Calculated properties

At the r²SCAN+rVV10//rev-vdW-DF2 level, the reaction MoCp(CO)2(NO)(g) + 21/4 O2(g) → Mo(s) + 4 CO2(g) + 3 CO(g) + 1/2 N2(g) + 5/2 H2O(g) (remark: this method missed its lab check, putting depositions too far uphill) shows an electronic energy change of the reaction, ΔE of -20.02 eV, a reaction free energy at 200 °C with each gas at 1 bar of -22.56 eV, a reaction free energy at 300 °C with each gas at 1 bar of -23.07 eV and a reaction free energy at 400 °C with each gas at 1 bar of -23.59 eV.

At the r²SCAN+rVV10//rev-vdW-DF2 level, the reaction 5 Ti(CH3)Cl3(g) + 24 SiH2Cl2(g) → Ti5Si3(s) + 21 SiHCl3(g) + 11 H2(g) + 5 CH4(g) (remark: this method missed its lab check, putting depositions too far uphill) shows an electronic energy change of the reaction, ΔE of -4.76 eV, a reaction free energy at 200 °C with each gas at 1 bar of -6.96 eV, a reaction free energy at 300 °C with each gas at 1 bar of -7.42 eV and a reaction free energy at 400 °C with each gas at 1 bar of -7.89 eV.

At the RPBE//rev-vdW-DF2 level, the reaction 3 Cu(P(CH3)3)Cp(g) + 3/2 [Al(CH3)2Cl]2(g) → Cu3Al(s) + Al(CH3)2Cp(g) + AlCl3(g) + 2 CpH(g) + 3 P(CH3)3(g) + 2 C2H4(g) + H2(g) (remark: this method missed its lab check, putting depositions too far uphill) shows an electronic energy change of the reaction, ΔE of 2.07 eV, a reaction free energy at 200 °C with each gas at 1 bar of -1.67 eV, a reaction free energy at 300 °C with each gas at 1 bar of -2.35 eV and a reaction free energy at 400 °C with each gas at 1 bar of -3.02 eV.

According to rev-vdW-DF2, the reaction Al(CH3)3(g) + RuO4(g) → RuAl(s) + 3 CO(g) + 9/2 H2(g) + 1/2 O2(g) (remark: this method missed its lab check, putting depositions too far uphill) has an electronic energy change of the reaction, ΔE of 1.01 eV, a reaction free energy at 200 °C with each gas at 1 bar of -3.37 eV, a reaction free energy at 300 °C with each gas at 1 bar of -4.11 eV and a reaction free energy at 400 °C with each gas at 1 bar of -4.85 eV.

At the rev-vdW-DF2 level, the reaction W(s) + Si2H6(g) → WSi2(s) + 3 H2(g) (remark: not checked against measurements) shows an electronic energy change of the reaction, ΔE of -1.46 eV, a reaction free energy at 200 °C with each gas at 1 bar of -2.42 eV, a reaction free energy at 300 °C with each gas at 1 bar of -2.59 eV and a reaction free energy at 400 °C with each gas at 1 bar of -2.77 eV.

According to r²SCAN+rVV10//rev-vdW-DF2, the reaction Co(iPr-amd)2(g) + 2 SiH3CH3(g) → CoSi2(s) + 2 CH3CH(CH3)NCCH2(g) + 2 CH3CN(g) + 2 C2H4(g) + 7 H2(g) (iPr-amd: N,N'-diisopropylacetamidinate) (remark: this method missed its lab check, putting depositions too far uphill) has an electronic energy change of the reaction, ΔE of 7.97 eV, a reaction free energy at 200 °C with each gas at 1 bar of -0.17 eV, a reaction free energy at 300 °C with each gas at 1 bar of -1.58 eV and a reaction free energy at 400 °C with each gas at 1 bar of -3.00 eV.

At the optB88-vdW//rev-vdW-DF2 level, the overall reaction HfI₄(g) + 2 SiH₄(g) = HfSi₂(s) + 2 H₂(g) + 4 HI(g) (remark: this method missed its lab check, putting depositions too far uphill) shows an electronic energy change of the reaction, ΔE of 3.42 eV, a reaction free energy at 200 °C with each gas at 1 bar of 1.60 eV, a reaction free energy at 300 °C with each gas at 1 bar of 1.27 eV and a reaction free energy at 400 °C with each gas at 1 bar of 0.93 eV.

At the r²SCAN+rVV10//rev-vdW-DF2 level, the reaction ZrCpCl3(g) + 7/2 [AlI3]2(g) + 15/2 H2(g) → ZrAl3(s) + AlCp(g) + 3 AlClI2(g) + 15 HI(g) (remark: this method missed its lab check, putting depositions too far uphill) shows an electronic energy change of the reaction, ΔE of 19.92 eV, a reaction free energy at 200 °C with each gas at 1 bar of 14.09 eV, a reaction free energy at 300 °C with each gas at 1 bar of 13.02 eV and a reaction free energy at 400 °C with each gas at 1 bar of 11.97 eV.

At the r²SCAN+rVV10//rev-vdW-DF2 level, the reaction Ru(acac)2(CO)2(g) + 6 AlH3(N(CH3)3)(g) → RuAl6(s) + 6 N(CH3)3(g) + 2 CH3CHCH2(g) + 6 CO(g) + 10 H2(g) (acac: acetylacetonate) (remark: this method missed its lab check, putting depositions too far uphill) shows an electronic energy change of the reaction, ΔE of 6.38 eV, a reaction free energy at 200 °C with each gas at 1 bar of -5.77 eV, a reaction free energy at 300 °C with each gas at 1 bar of -8.05 eV and a reaction free energy at 400 °C with each gas at 1 bar of -10.35 eV.

According to rev-vdW-DF2, the reaction Ti(CH3)2Cp2(g) + 2 SiH3CH3(g) → TiSi2(s) + 14/3 CH3CCH(g) + 14/3 H2(g) (remark: this method missed its lab check, putting depositions too far uphill) has an electronic energy change of the reaction, ΔE of 8.54 eV, a reaction free energy at 200 °C with each gas at 1 bar of 3.48 eV, a reaction free energy at 300 °C with each gas at 1 bar of 2.56 eV and a reaction free energy at 400 °C with each gas at 1 bar of 1.65 eV.

At the rev-vdW-DF2 level, the reaction 9/2 [Cu(iPr-amd)]2(g) + 9 [Al(CH3)2Cl]2(g) → Cu9Al4(s) + 9 Al(iPr-amd)Cl2(g) + 5 Al(CH3)3(g) + 21 CH3(g) (iPr-amd: N,N'-diisopropylacetamidinate) (remark: this method missed its lab check, putting depositions too far uphill) shows an electronic energy change of the reaction, ΔE of 28.65 eV, a reaction free energy at 200 °C with each gas at 1 bar of 10.50 eV, a reaction free energy at 300 °C with each gas at 1 bar of 7.19 eV and a reaction free energy at 400 °C with each gas at 1 bar of 3.93 eV.

At the RPBE//rev-vdW-DF2 level, the reaction Ir(C2H4)2Cp(g) + 5/6 chd(g) → Ir(s) + 25/18 C6H6(g) + 17/6 C2H4(g) (chd: 1,3-cyclohexadiene) (remark: this method missed its lab check, putting depositions too far uphill) shows an electronic energy change of the reaction, ΔE of -1.15 eV, a reaction free energy at 200 °C with each gas at 1 bar of -3.01 eV, a reaction free energy at 300 °C with each gas at 1 bar of -3.37 eV and a reaction free energy at 400 °C with each gas at 1 bar of -3.73 eV.

At the optB88-vdW//rev-vdW-DF2 level, the reaction Zr(N(CH3)2)3Cp(g) + 2 SiHCl3(g) + 3 H2(g) → ZrSi2(s) + 3 CH3NCH2(g) + 5/2 C2H4(g) + 6 HCl(g) (remark: this method missed its lab check, putting depositions too far uphill) shows an electronic energy change of the reaction, ΔE of 8.98 eV, a reaction free energy at 200 °C with each gas at 1 bar of 4.66 eV, a reaction free energy at 300 °C with each gas at 1 bar of 3.80 eV and a reaction free energy at 400 °C with each gas at 1 bar of 2.95 eV.

At the RPBE//rev-vdW-DF2 level, the net deposition reaction 2 AlH(CH₃)₂(gas) + RuO₄(gas) = RuAl₂(solid) + 4 CO(gas) + 7 H₂(gas) (remark: this method missed its lab check, putting depositions too far uphill) shows an electronic energy change of the reaction, ΔE of -0.80 eV, a reaction free energy at 200 °C with each gas at 1 bar of -6.27 eV, a reaction free energy at 300 °C with each gas at 1 bar of -7.19 eV and a reaction free energy at 400 °C with each gas at 1 bar of -8.11 eV.

At the rev-vdW-DF2 level, the reaction MoCl5(g) + 9 SiH2I2(g) → MoSi2(s) + 9/2 SiI4(g) + 5/2 SiCl2(g) + 9 H2(g) (remark: this method missed its lab check, putting depositions too far uphill) shows an electronic energy change of the reaction, ΔE of -1.61 eV, a reaction free energy at 200 °C with each gas at 1 bar of -4.57 eV, a reaction free energy at 300 °C with each gas at 1 bar of -5.11 eV and a reaction free energy at 400 °C with each gas at 1 bar of -5.65 eV.

At the optB88-vdW//rev-vdW-DF2 level, the reaction HfCpCl3(g) + SiH4(g) → HfSi(s) + CpH(g) + 3 HCl(g) (remark: this method missed its lab check, putting depositions too far uphill) shows an electronic energy change of the reaction, ΔE of 4.15 eV, a reaction free energy at 200 °C with each gas at 1 bar of 2.96 eV, a reaction free energy at 300 °C with each gas at 1 bar of 2.71 eV and a reaction free energy at 400 °C with each gas at 1 bar of 2.46 eV.

At the rev-vdW-DF2 level, the reaction 2 Mo2N(s) + N2H4(g) → 4 MoN(s) + 2 H2(g) (remark: not checked against measurements) shows an electronic energy change of the reaction, ΔE of -2.50 eV, a reaction free energy at 200 °C with each gas at 1 bar of -3.19 eV, a reaction free energy at 300 °C with each gas at 1 bar of -3.23 eV and a reaction free energy at 400 °C with each gas at 1 bar of -3.28 eV.

According to optB88-vdW//rev-vdW-DF2, the reaction MoO2Cl2(g) + 4 NH3(g) → MoN(s) + 3 H2(g) + 3/2 N2(g) + 2 HCl(g) + 2 H2O(g) (remark: this method missed its lab check, putting depositions too far uphill) has an electronic energy change of the reaction, ΔE of 2.79 eV, a reaction free energy at 200 °C with each gas at 1 bar of 0.03 eV, a reaction free energy at 300 °C with each gas at 1 bar of -0.37 eV and a reaction free energy at 400 °C with each gas at 1 bar of -0.78 eV.

According to r²SCAN+rVV10//rev-vdW-DF2, the reaction Cu(P(CH3)3)Cp(g) + 1/6 (CH3)3CNH2(g) → Cu(s) + CpH(g) + P(CH3)3(g) + 1/6 CH3CCH(g) + 1/6 HCN(g) (remark: this method missed its lab check, putting depositions too far uphill) has an electronic energy change of the reaction, ΔE of 0.68 eV, a reaction free energy at 200 °C with each gas at 1 bar of -0.20 eV, a reaction free energy at 300 °C with each gas at 1 bar of -0.36 eV and a reaction free energy at 400 °C with each gas at 1 bar of -0.52 eV.

According to RPBE//rev-vdW-DF2, the reaction Pt(acac)2(g) + 5 H2(g) → Pt(s) + 4 CO(g) + 6 CH4(g) (acac: acetylacetonate) (remark: this method missed its lab check, putting depositions too far uphill) has an electronic energy change of the reaction, ΔE of -2.89 eV, a reaction free energy at 200 °C with each gas at 1 bar of -6.00 eV, a reaction free energy at 300 °C with each gas at 1 bar of -6.70 eV and a reaction free energy at 400 °C with each gas at 1 bar of -7.37 eV.

At the rev-vdW-DF2 level, the reaction NiCp2(g) + SiH2I2(g) → NiSi(s) + 2 CpH(g) + I2(g) (remark: this method missed its lab check, putting depositions too far uphill) shows an electronic energy change of the reaction, ΔE of -0.77 eV, a reaction free energy at 200 °C with each gas at 1 bar of -1.24 eV, a reaction free energy at 300 °C with each gas at 1 bar of -1.36 eV and a reaction free energy at 400 °C with each gas at 1 bar of -1.47 eV.

At the optB88-vdW//rev-vdW-DF2 level, the reaction NiCl₂(g) + 1/2 N₂H₄(g) → Ni(s) + 1/2 N₂(g) + 2 HCl(g) (remark: this method missed its lab check, putting depositions too far uphill) shows an electronic energy change of the reaction, ΔE of -1.44 eV, a reaction free energy at 200 °C with each gas at 1 bar of -2.13 eV, a reaction free energy at 300 °C with each gas at 1 bar of -2.23 eV and a reaction free energy at 400 °C with each gas at 1 bar of -2.33 eV.

According to optB88-vdW//rev-vdW-DF2, the reaction 3 HfBr4(g) + 9/2 (CH3)2NNH2(g) → Hf3N4(s) + 9/2 CH3NCH2(g) + 12 HBr(g) + 1/2 NH3(g) (remark: this method missed its lab check, putting depositions too far uphill) has an electronic energy change of the reaction, ΔE of 6.78 eV, a reaction free energy at 200 °C with each gas at 1 bar of -1.05 eV, a reaction free energy at 300 °C with each gas at 1 bar of -2.31 eV and a reaction free energy at 400 °C with each gas at 1 bar of -3.57 eV.

At the optB88-vdW//rev-vdW-DF2 level, the reaction 2 WOCl4(g) + B2H6(g) → W(s) + WO2Cl2(g) + 2 BCl3(g) + 3 H2(g) (remark: this method missed its lab check, putting depositions too far uphill) shows an electronic energy change of the reaction, ΔE of -0.64 eV, a reaction free energy at 200 °C with each gas at 1 bar of -2.79 eV, a reaction free energy at 300 °C with each gas at 1 bar of -3.15 eV and a reaction free energy at 400 °C with each gas at 1 bar of -3.52 eV.

At the rev-vdW-DF2 level, the reaction Sc(N(CH3)2)3(g) + SiH4(g) → ScSi(s) + 3 CH3NCH2(g) + 7/2 H2(g) (remark: this method missed its lab check, putting depositions too far uphill) shows an electronic energy change of the reaction, ΔE of 2.61 eV, a reaction free energy at 200 °C with each gas at 1 bar of -0.69 eV, a reaction free energy at 300 °C with each gas at 1 bar of -1.27 eV and a reaction free energy at 400 °C with each gas at 1 bar of -1.86 eV.

At the optB88-vdW//rev-vdW-DF2 level, the reaction Cu(hfac)2(g) + 4 Al(CH3)2Cl(g) → CuAl(s) + 2 Al(hfac)Cl2(g) + Al(CH3)3(g) + 5 CH3(g) (hfac: hexafluoroacetylacetonate) (remark: this method missed its lab check, putting depositions too far uphill) shows an electronic energy change of the reaction, ΔE of 4.26 eV, a reaction free energy at 200 °C with each gas at 1 bar of 2.23 eV, a reaction free energy at 300 °C with each gas at 1 bar of 1.89 eV and a reaction free energy at 400 °C with each gas at 1 bar of 1.55 eV.

According to optB88-vdW//rev-vdW-DF2, the reaction Cu(acac)2(g) + 4 Al(CH3)3(g) → CuAl2(s) + 2 Al(acac)(CH3)2(g) + 8 CH3(g) (acac: acetylacetonate) (remark: this method missed its lab check, putting depositions too far uphill) has an electronic energy change of the reaction, ΔE of 8.60 eV, a reaction free energy at 200 °C with each gas at 1 bar of 5.03 eV, a reaction free energy at 300 °C with each gas at 1 bar of 4.42 eV and a reaction free energy at 400 °C with each gas at 1 bar of 3.81 eV.

According to rev-vdW-DF2, the reaction Co(tmeda)Cl2(g) + 5/2 Al(CH3)2Cl(g) → CoAl(s) + 3/2 AlCl3(g) + 9/2 C2H2(g) + 2 HCN(g) + 10 H2(g) (tmeda: tetramethylethylenediamine) (remark: this method missed its lab check, putting depositions too far uphill) has an electronic energy change of the reaction, ΔE of 15.46 eV, a reaction free energy at 200 °C with each gas at 1 bar of 4.05 eV, a reaction free energy at 300 °C with each gas at 1 bar of 2.19 eV and a reaction free energy at 400 °C with each gas at 1 bar of 0.30 eV.

According to optB88-vdW//rev-vdW-DF2, the reaction Co(CO)4(g) + SiH3N(CH3)2(g) → CoSi(s) + CH3NCH2(g) + 4 CO(g) + 2 H2(g) (remark: this method missed its lab check, putting depositions too far uphill) has an electronic energy change of the reaction, ΔE of 2.63 eV, a reaction free energy at 200 °C with each gas at 1 bar of -0.79 eV, a reaction free energy at 300 °C with each gas at 1 bar of -1.42 eV and a reaction free energy at 400 °C with each gas at 1 bar of -2.04 eV.

At the r²SCAN+rVV10//rev-vdW-DF2 level, the reaction Rh(acac)(cod)(g) + 1/2 CH3OH(g) → Rh(s) + cod(g) + Hacac(g) + 1/2 HCHO(g) (Hacac: acetylacetone (enol), acac: acetylacetonate, cod: 1,5-cyclooctadiene) (remark: this method missed its lab check, putting depositions too far uphill) shows an electronic energy change of the reaction, ΔE of 0.74 eV, a reaction free energy at 200 °C with each gas at 1 bar of -0.28 eV, a reaction free energy at 300 °C with each gas at 1 bar of -0.48 eV and a reaction free energy at 400 °C with each gas at 1 bar of -0.66 eV.

At the rev-vdW-DF2 level, the reaction 2 Ni(dmap)2(g) + 13 Al(CH3)2Cl(g) → Ni2Al3(s) + 7/2 Al(dmap)(CH3)2(g) + 1/2 Al(dmap)Cl2(g) + 6 Al(CH3)Cl2(g) + 13/2 C2H2(g) + 13 H2(g) (dmap: 1-dimethylamino-2-propoxide) (remark: this method missed its lab check, putting depositions too far uphill) shows an electronic energy change of the reaction, ΔE of 10.43 eV, a reaction free energy at 200 °C with each gas at 1 bar of 0.82 eV, a reaction free energy at 300 °C with each gas at 1 bar of -0.68 eV and a reaction free energy at 400 °C with each gas at 1 bar of -2.21 eV.

At the rev-vdW-DF2 level, the reaction Ti(N(CH3)2)3Cp(g) + [AlI3]2(g) + 3 H2(g) → TiAl(s) + AlCp(g) + 3/2 HN(CH3)2(g) + 3/2 CH3NCH2(g) + 6 HI(g) (remark: this method missed its lab check, putting depositions too far uphill) shows an electronic energy change of the reaction, ΔE of 10.47 eV, a reaction free energy at 200 °C with each gas at 1 bar of 6.35 eV, a reaction free energy at 300 °C with each gas at 1 bar of 5.58 eV and a reaction free energy at 400 °C with each gas at 1 bar of 4.82 eV.